First-principles data

Task: estimate the DFT (LDA) result for orthorhombic AlNiTi (Amm2) (under uniaxial strain of +1% in the [010] direction).
Answer: magnetic moment 0.10 μB/atom

Q: What does DFT (LDA) give for monoclinic TiHf2S6 (C2/m) ((001) biaxial strain, ε = -2%)?
A: The mean atomic volume is 18.9 Å³ per atom.

Task: estimate the mBJ result for triclinic Cd3ZnBe2Te6 (P1).
Answer: computed bandgap 2.39 eV

Task: estimate the MACE-MPA-0 (machine-learned potential) result for Fe2Co3Pt (Cmmm) (-3% uniaxial strain along [001], other dimensions held).
Answer: energy relative to the unstrained structure 9.118 meV/atom and stress along the uniaxial loading direction (positive for tension) -8.105 GPa

Task: estimate the PW91 result for hexagonal Cu3Co5 (P-6m2) (in the Co5Pd3 lattice).
Answer: DOS within ~0.2 eV of EF 0.873 states/eV per atom, spin polarization near the Fermi level -62.82 % and maximum spin magnetic moment on a single atom 1.753 μB

Q: What does GFN1-xTB (tight binding) give for LiTi3S6 (P-3m1) (remark: doubtful: it relaxed to a cell whose proportions differ from the given one's by over 8%)?
A: The lowest q = 0 optical phonon frequency ν_opt (minus sign if imaginary) is 17.91 cm-1.

Task: estimate the WC result for cubic AlCuPtNi (F-43m) (remark: doubtful: it includes the strain energy of another functional's geometry).
Answer: enthalpy of formation -0.44 eV per atom

Task: estimate the DFT-r2SCAN result for orthorhombic HfSnSi2O8 (Cmmm).
Answer: CBM effective mass 0.41 mₑ